Formula & Space group & Case & Functional & Remark & Binding energy of the solute–vacancy pair (positive values mean binding) [eV] \\
\hline
ZrB2 & P6/mmm & Cd migration by the vacancy mechanism, on Zr's site, paired with a vacancy of Zr & r2SCAN meta-GGA & not checked against measurements; may not be converged with the cell's size & -0.07 \\
Ti2AlC & P63/mmc & Sc migration by the vacancy mechanism, on Al's site, paired with a vacancy of Al & PBEsol on r2SCAN geometries & not checked against measurements; a structure wasn't relaxed in its final electronic state & 0.01 \\
C1 Hf1 & Fm$\bar{3}$m & vacancy-mediated migration of Pt, on the C sublattice, in a pair with one C vacancy & PBEsol on r2SCAN geometries & not checked against measurements & 0.25 \\
Al1 C1 Ta2 & P6$_{3}$/mmc & vacancy-mediated migration of K, on the Al sublattice, in a pair with one Al vacancy & r2SCAN meta-GGA & not checked against measurements & 0.67 \\
Si1 Ti1 & Pnma & vacancy-mediated migration of K, on the Si site, paired with a V_Si, axes b < c < a & PBEsol on r2SCAN geometries & not checked against measurements; the host rearranges differently round the pair and the lone vacancy; in the lowest pair an atom of Ti has filled the Si vacancy and left its own site empty & 1.53 \\
Rh1 Si1 & Pnma & vacancy-mediated migration of Ni, Rh-substitutional, in a pair with V_Rh, axes chosen so that c > a > b & r2SCAN meta-GGA & not checked against measurements & 0.14 \\
C1 Ta1 & Fm$\bar{3}$m & vacancy-mediated migration of Fe, on the Ta sublattice, in a pair with one Ta vacancy & r2SCAN meta-GGA & not checked against measurements & -0.11 \\
N1 Ti1 & Fm$\bar{3}$m & vacancy-mediated migration of In, on the N sublattice, in a pair with one N vacancy & r2SCAN meta-GGA & not checked against measurements & 0.26 \\